Compound	Case	Theory	Remark	Nuclear quadrupole coupling constant C_Q of ¹⁷O [MHz]
a-InGaZnO4 (cooling rate 270 K/ps)	O atom (bonded to 1 In, 1 Ga and 1 Zn; 3.64 Å from the defect) at interstitial H (charge -1; as a hydroxyl; nearest metals Ga at 2.4 Å, In at 2.6 Å, In at 2.6 Å, Zn at 3.0 Å and Ga at 3.2 Å)	HSE06 on r2SCAN geometries	such values missed their lab check; a learned potential made the glass; it may ionize in a larger cell; metals trap two of the electrons, and in HSE06 such forms are almost never as stable as charge +1; includes a lasting rearrangement of the glass; the sign means little, as η is near 1	-4.05